Calculated properties

| Crystal | Symmetry | Case | Theory | Remark | Result |
|---|---|---|---|---|---|
| gas-phase reaction SiF3(O2CH) → SiHF3 + CO2 | - | - | CCSD(T)//PBE0-D3(BJ) | not checked against measurements | reaction enthalpy at 298 K 64.8 kJ/mol |
| Rh | Fm-3m, no. 225 | in tension along [111], other stresses relaxed | r²SCAN | run without spin, though a magnetic state lies lower at the highest stress; past the first instability in r2SCAN | distance between the Rh-Rh neighbours that the load stretches most (at 10% tensile strain) 2.856 Å; distance between the Rh-Rh neighbours that the load stretches most (at 12.5% tensile strain) 2.899 Å; distance between the Rh-Rh neighbours that the load stretches most (at 15% tensile strain) 2.944 Å; distance between the Rh-Rh neighbours that the load stretches most (at 17.5% tensile strain) 2.989 Å; distance between the Rh-Rh neighbours that the load stretches most (at 20% tensile strain) 3.034 Å; distance between the Rh-Rh neighbours that the load stretches most (at 22.5% tensile strain) 3.080 Å |
| W substituting for Si at the (011) twin boundary in MnP-type NiSi | - | one solute atom per 0.66 nm² | GGA-PBEsol | not checked against measurements | Rice-Wang change in the work of separation per solute atom (negative if embrittling) (solute at its most stable site on either fracture surface) -0.56 eV |
| a-Ta2O5 surface, OH coverage 4.7 nm⁻² | - | reaction O-Hf(C5H5)(NMe2)2* + H2O → O-Hf(C5H5)(NMe2)(OH)* + HNMe2 (co-reactant's ligand exchange; following O-H* + HfCp(NMe2)3 → O-Hf(C5H5)(NMe2)2* + HNMe2; the grafted Hf is bonded to one O of the surface), 1.27 nm² cell | ωB97M-V//r2SCAN+rVV10 | r2SCAN+rVV10 missed its lab check on barriers; a higher saddle may lie on the way; a lower path may exist; one patch of a glass that a learned potential made; other bonds change too; the barrier may be largely the molecule's release from another site | reverse barrier (from the adsorbed products) 1.18 eV; overall barrier (largest rise from any state to a later one, desorption included) 1.40 eV |
| reaction Cu(hfac)2(g) + 8/3 Al(CH3)3(g) → CuAl2(s) + 2/3 Al(hfac)(CH3)2(g) + 4/3 CF2CCHCCF(g) + 8/3 CO(g) + 4 CH4(g) + 4 HF(g) | - | hfac: hexafluoroacetylacetonate | RPBE//rev-vdW-DF2 | this method missed its lab check, putting depositions too far uphill | electronic reaction energy 2.54 eV; reaction free energy with each gas at 1 bar (200 °C) -3.89 eV; reaction free energy with each gas at 1 bar (300 °C) -5.14 eV; reaction free energy with each gas at 1 bar (400 °C) -6.38 eV |
| OH-covered Cu2O(100) (5.6 bridging OH per nm²), a model for native Cu oxide | - | reaction Ru(tmm)(CO)3 → Ru(tmm)(CO)2* + CO (Ru(tmm)(CO)3 = tricarbonyl(trimethylenemethane)ruthenium) at a full inhibitor layer of bis(dimethylamino)dimethylsilane (bound by SiMe2(NMe2)2 + H* → SiC4H12N* + C2H7N; 1.4 per nm²), 1.43 nm² cell | rev-vdW-DF2//r2SCAN+rVV10 | not checked against measurements | transition-state energy (relative to the separated reactants) 1.37 eV; activation barrier (from the adsorbed state) 1.87 eV; shift of the transition-state energy by the inhibitor (inhibited less uninhibited surface, each at its best site) 0.45 eV; reaction energy (from the separated reactants to the adsorbed products) 1.21 eV; reaction energy (from the separated reactants to the separated products) 1.43 eV |
| gas-phase reaction TiF4(SMe2) → TiF4 + Me2S | - | - | a collision-limit estimate on CCSD(T)//PBE0-D3(BJ) | not checked against measurements | log10 of an upper bound on the high-pressure rate constant in s⁻¹ (200 °C) 11.4; log10 of an upper bound on the high-pressure rate constant in s⁻¹ (300 °C) 12.5 |
| clean InN(0001) with a 2×2 In-adatom reconstruction | - | reaction H2(g) → H* + H* (dissociative adsorption; H goes to the In adatom and H to the In rest atom) at an adatom and the nearest rest atom (bare In and bare In), 1.30 nm² cell | transition-state theory on RPBE//r2SCAN+rVV10 | r2SCAN+rVV10 missed its lab check on barriers; its electronic state is in doubt; the path was followed in a higher electronic state | log10 of the rate of crossing the barrier in s⁻¹ (from the gas at 1 Torr, per free site, 400 °C) -1.8; log10 of the rate of crossing the barrier in s⁻¹ (from the gas at 1 Torr, per free site, 550 °C) -0.8; log10 of the rate of crossing the barrier in s⁻¹ (from the gas at 1 Torr, per free site, 700 °C) -0.1 |
| Cl⁻ production by DEA to gas-phase AsClBr2 with AsBr2 as the neutral fragment | - | - | CCSD(T)//ωB97X-D3(BJ) | not checked against measurements | thermochemical threshold energy at 0 K -0.47 eV |
| Ru(0001) (clean surface) | - | reaction AlH3(NMe3) → AlH2(NMe3)* + H* (AlH3(NMe3) = trihydrido(trimethylamine)aluminium) at a full inhibitor layer of aniline (bound by aniline → C6H6N* + ½ H2; 1.9 per nm²), 1.57 nm² cell, gas at 10 Pa | transition-state theory on rev-vdW-DF2//r2SCAN+rVV10 | not checked against measurements; no path to this product was searched; with estimated vibrations | log10 of the reverse rate constant in s⁻¹ (250 °C) 12.6 |
| single-silanol-terminated (101) surface of α-cristobalite SiO2 with a hydroxyl density of 4.9 nm⁻² | - | etch step (*O)3Zr(OH) + HF(g) → (*O)3ZrF + H2O(g) (HF replacing OH; Zr in place of the reacting Si atom), 1.63 nm² cell | r2SCAN+rVV10 | - | change in the cell's outward dipole (after the step, with any gaseous product gone, from the surface before the step) -0.03 e Å |
| reaction of aqueous Cu(C2H4NO2)(H2O) with C2H4NO2⁻ to form Cu(C2H4NO2)2⁻ and H2O | - | ligand, in any protonation state: glycinate | ωB97M-V/C-PCM//B3LYP-D4 with no outer waters | the same calculation in ωB97M-V/SMD missed its lab check | log10 of the binding constant at 25 °C 7.3 |
| amorphous InGaZnO4 (cooled at 3 K/ps) | - | In atom (bonded to 5 O; to 6 O without the defect; 2.53 Å from the defect) at an O vacancy (charge 0; the missing O was bonded to 1 In, 1 Ga and 2 Zn; nearest metals Ga at 1.6 Å, Zn at 1.9 Å, Zn at 2.5 Å, In at 2.5 Å and Ga at 3.5 Å) | LAK on r2SCAN geometries | such values missed their lab check, which had only other elements; a learned potential made the glass | quadrupole coupling C_Q of ¹¹⁵In -437 MHz |
| amorphous mixed oxide of indium, gallium and zinc in the atomic proportions 10:1:1 | - | O atom (bonded to 3 In; 3.70 Å from the defect) at an O vacancy holding two H (charge +2; as one H on metal and a hydroxyl; the missing O was bonded to 2 In, 1 Ga and 1 Zn; nearest metals In at 2.1 Å, Zn at 2.2 Å, In at 2.2 Å, Ga at 2.4 Å and Ga at 3.7 Å) | r²SCAN | such values missed their lab check; a learned potential made the glass | quadrupole coupling C_Q of ¹⁷O 5.91 MHz; field-gradient asymmetry η 0.20 |
| Mg_2/graphene | - | lowest form found, unreacted with the surface | GGA-PBEsol | the same calculation in r2SCAN+rVV10 missed its lab check; a cluster changed between flat and heaped in this method | binding energy per atom against isolated adatoms (positive if bound) 0.08 eV; energy to detach one atom as an isolated adatom 0.17 eV; energy per atom relative to the bulk metal 1.57 eV; binding energy per atom against free atoms (positive if bound) 0.14 eV |
| nitrogen incorporated in place of oxygen in an amorphous oxide of In, Ga and Zn in the atomic ratio 2:2:1 | - | at an O site originally bonded to In at 2.05 Å, In at 2.07 Å, In at 2.14 Å, Fermi level at the conduction band minimum, against ½N2 and ½O2 | DD-PBE0 | a learned potential made the glass; not checked against measurements, and a related check on crystals missed; a single hole may be bound too weakly; one site in one model | formation energy (charge 0) 4.70 eV |
| fcc Ir | Fm-3m | He migration by the interstitial mechanism, path: the lowest for long-range travel | r²SCAN | - | migration barrier 0.16 eV |
| gaseous Ru(C6H6)(dmbd) | - | dmbd: 2,3-dimethylbutadiene | PBE0-D3(BJ) | - | dipole moment 1.78 D; HOMO energy -5.32 eV; calculated HOMO-LUMO gap 5.04 eV; zero-point energy 647.3 kJ/mol; standard entropy at 298 K 455 J/(mol K); harmonic wavenumber of the strongest infrared band 3038 cm-1 |
| amorphous mixed oxide of indium, gallium and zinc in the atomic proportions 2:1:1 | - | O atom (bonded to 3 In and 1 Ga; 3.92 Å from the defect) at interstitial H (charge -1; as H on metal; nearest metals Zn at 1.6 Å, Ga at 1.8 Å, In at 3.0 Å, In at 3.2 Å and Zn at 3.3 Å) | r²SCAN | such values missed their lab check; a learned potential made the glass; usually not the lowest form at this charge | quadrupole coupling C_Q of ¹⁷O -1.20 MHz; field-gradient asymmetry η 0.15 |
| Si–N bond cleavage by aqueous OH⁻ in the silicon nitride cluster model Si(NH2)(OH)2-NH2 | - | 3 further explicit waters, etchant at 1 mol/L, associative path | ωB97M-V/SMD//B3LYP-D4 | this method missed its lab check; ωB97M-V's Si-N barriers are far below those from measured etch rates | Gibbs energy barrier at 25 °C (largest rise from the reactants or any minimum reached first) 48.0 kJ/mol; log10 of the Eyring rate per bond in s⁻¹ (25 °C, 1 mol/L of etchant) 4.4; log10 of the second-order Eyring rate constant per bond in L mol⁻¹ s⁻¹ (25 °C, dilute limit) 4.4 |
| SiO2 (amorphous) on Ga2O3(-201) (β phase) | - | O atom (bonded to 1 Si at 1.64 Å and 2 Ga at 2.04 to 2.08 Å; 1.3 Å into the β-Ga2O3 from the interface) in a stack | HSE | one small model of the interface | intrinsic-atomic-orbital (IAO) charge of O (ground state) -0.81 e |
| pristine (100) surface of TiN | - | reaction [C4H4N]* + MoO2Cl2 → Cl* + [C4H4N]MoO2Cl* at a full inhibitor layer of pyrrole (bound by pyrrole → C4H4N* + ½ H2; 3.9 per nm²), less one molecule per cell,, 1.78 nm² cell, gas at 10 Pa | transition-state theory on optB88-vdW//r2SCAN+rVV10 | not checked against measurements; from a constrained structure, not a true saddle; the top lies beyond the product, and no barrier on the way was located; with estimated vibrations | log10 of the forward rate per site in s⁻¹, ignoring the reverse reaction (400 °C) 4.2 |
| anatase (TiO2) | - | Mn_Ti, in its lowest form at each charge | HSE | the supercell may bias an open shell's anisotropy; a doubtful electronic state; not checked against measurements | transition level above the valence band top at a hydrostatic volume change of -1.5% (0/-1) 2.481 eV; transition level above the valence band top at -1% strain under uniaxial stress along [100] (0/-1) 2.410 eV |
| a Si dangling bond (backed by one Ge, one O and one Si) near the interface of HfO2/SiO2 on Si0.75Ge0.25(001) strained to Si | - | 0.6 Å into the Si0.75Ge0.25 from interface 1, the upper (001) face of Si0.75Ge0.25 against SiO2, total charge +1, reaction: Si-H → bare Si + H in a nearby bond | r2SCAN + harmonic transition-state theory | one path at one site in one model; only H's modes are counted; no tunnelling; the same calculation in HSE06 missed its lab check | kinetic isotope effect on the reverse rate, hydrogen over deuterium (at 125 °C) 1.8; kinetic isotope effect on the reverse rate, hydrogen over deuterium (at 400 °C) 1.6 |
| the reaction CH2C(O)CHN(CH2)CH2O* → CH2N(CH2)CHC(CH2)O* + O* on Cu(111) | - | - | RPBE//rev-vdW-DF2 | not checked against measurements | reaction energy (each species adsorbed separately) 0.57 eV |
| amorphous HfO2 with 6.7×10¹⁴ OH/cm² | - | HfCl4 adsorbed on a full inhibitor layer of 2,2,6,6-tetramethyl-3,5-heptanedione (enol) (bound by Hthd + OH* → C11H19O2* + H2O; 1.7 per nm²), less one molecule per cell,, 1.19 nm² cell | r2SCAN+rVV10 | not checked against measurements; one patch of a glass that a learned potential made | molecular adsorption energy (negative if bound) -2.67 eV |
| borophosphosilicate glass with three B and two P to 14 Si (modelled as Si28B6P4O75) | - | reaction Si-O + H2O → Si-OH + H-O of one molecule with one Si-O bond, at one 1.65 Å bond picked for a low product, with the attacked Si bonded to 4 O, and the leaving O to 1 P and 1 Si at an angle of 137° to the bond | r2SCAN on r2SCAN+rVV10 geometries | not checked against measurements; the glass is a bond-switching model | energy of the molecule beside the bond before it reacts (relative to the free gas and the empty glass) 0.14 eV |
| NbAs | I41md | - | RPBE on rescaled r2SCAN geometries | not checked against measurements | bulk ballistic conductance per area at 300 K (along [100]) 0.0535 ×10¹⁵ S/m² |
| 2H-AlN | - | As_N, charge +2, spin 1, about Cs symmetry, nucleus: Al with 4 N at 1.85 to 2.15 Å, 1 As at 2.49 Å and 3 Al at 2.62 Å, 2.49 Å from the atom with the most spin | DD-PBE0 on HSE06 geometries | the isotropic part lacks core polarization | isotropic ²⁷Al hyperfine coupling a -20.7 MHz; axial ²⁷Al hyperfine coupling b (A∥ = a + 2b) 2.23 MHz |
| an O vacancy near the interface of amorphous SiO2 on amorphous InGaZnO4 | - | 5.9 Å into the amorphous SiO2 from interface 2, total charge +1, reaction: Si-H-Si → Si-Si + H on a nearby anion | r²SCAN | one path at one site in one model; not checked against measurements | forward barrier 2.23 eV; reverse barrier 1.82 eV; reaction energy (final less initial state) 0.41 eV |
| the gas-phase reaction [WCl5]2 → 2 WCl5 | - | - | a collision-limit estimate on ωB97M(2)//PBE0-D3(BJ) | not checked against measurements; a ground state's spin is unsure; spin-orbit coupling is treated only roughly | log10 of an upper bound on the high-pressure rate constant in s⁻¹ (200 °C) 10.0; log10 of an upper bound on the high-pressure rate constant in s⁻¹ (300 °C) 11.6; log10 of an upper bound on the high-pressure rate constant in s⁻¹ (400 °C) 12.7 |
| isolated system of one neutral chlorine atom and one neutral germanium atom | - | lowest electronic state found, relative to the separate atoms | scalar-relativistic Hartree-Fock | not checked against measurements | interaction energy (1.8 Å apart) -0.787 eV; interaction energy (2 Å apart) -2.388 eV |